Formula; Symmetry; Case; Functional; Remark; Result
Mo₆CuAl; Pm-3; -; hybrid DFT (HSE06); -; formation enthalpy 0.01 eV per atom
Ga₃AlN₄; Amm2; -1.5% uniaxial strain along [001]; GFN1-xTB (tight binding); -; volume per atom 12.7 A^3/atom
Mg₃Cu₃S₄Te₂; P3m1; -; MACE-MPA-0 (machine-learned potential); without LO-TO splitting; highest-frequency Γ mode without LO–TO splitting 371 cm-1
BaCaIn2Al2Te8; P422; -; DFT (r2SCAN); -; "mass density 4.890 g cm⁻³; mean nearest-neighbour distance 2.796 Å; a-axis lattice constant 8.450 Å; lattice constant c 7.047 Å; average nearest-neighbor distance around Ba (CN = 8) 3.604 Å; average nearest-neighbor distance around Ca (CN = 8) 3.439 Å"
BaMgAu2; R-3m; -; PET-OMat-S (machine-learned potential); -; "G_Hill 19.77 GPa; Young's modulus E in the Hill approximation 51.18 GPa; C11 79.17 GPa; C12 35.36 GPa; C13 23.90 GPa; C33 57.43 GPa"
SrAgSi; P6₃/mmc; -; DFT (PBEsol); -; "basal-plane ρλ 10.09 10⁻¹⁶ Ω m²; ρλ along the c-axis 54.07 10⁻¹⁶ Ω m²; Poisson's ratio from the Hill-averaged bulk and shear moduli 0.303; polycrystalline P-wave velocity 4.265 km/s; polycrystalline shear wave velocity 2.269 km/s; Debye temperature derived from elastic moduli 260.0 K"
LiCuGa2Se4; I-4; -; vdW-DF; -; conduction-band effective mass 0.12 m0
Tl₂Au₂Se₃S; Amm2; -1.2% uniaxial strain along [010]; HISS; doubtful; computed Eg 0.59 eV
AgLa₂Y; P4/mmm; -; hybrid DFT (HSE06); -; "density of states within about 0.2 eV of the Fermi energy 1.010 states/eV per atom; G_Hill 14.39 GPa; Young's modulus E in the Hill approximation 37.88 GPa; C11 72.10 GPa; C12 9.77 GPa; C13 23.48 GPa"
PtSSe; C2/m; -1.2% biaxial strain in the (100) plane; optPBE-vdW; without LO-TO splitting; highest-frequency Γ mode without LO–TO splitting 317 cm-1
HfZrSn₂S₈; C2/m; -; r2SCAN+D3(BJ); -; "average nearest-neighbor distance around Zr (CN = 6) 2.576 Å; average nearest-neighbor distance around Hf (CN = 6) 2.556 Å"
famatinite (Cu₃SbS₄); -; +1.6% biaxial strain in the (100) plane; DFT (PBEsol); -; lowest Γ-point phonon frequency excluding acoustic modes (imaginary reported as negative) 75.78 cm-1
MgCdSeS; Pmm2; -; DFT-LDA; -; volume per atom 19.5 A^3/atom
sodium indate; R-3m; -; RPA@r2SCAN; -; formation enthalpy -1.93 eV per atom
Au6TaNbS8; P-4m2; -; r2SCAN-L; -; mh* (harmonic average over directions) 0.573 m0
CaSrAu₄; C2/m; -; DFT (r2SCAN); -; volume per atom 24.0 A^3/atom